First-principles data

Crystal; Symmetry; Case; Method; Defect formation energy [eV]
tetragonal LaAl3Si; I4mm; neutral missing La atom (V_{La}), pure-element reservoirs, 25-atom supercell; r²SCAN; 3.2